- monoclinic CuFe2GeC2O4F12(110) surface (C2/c): r2SCAN+U+rVV10 (remark: may be polar) surface energy σ 0.52 J/m^2
- Sc6Ni8Pt8Si7 (Fm-3m), (100) surface: DFT (r2SCAN) surface energy σ 1.94 J/m^2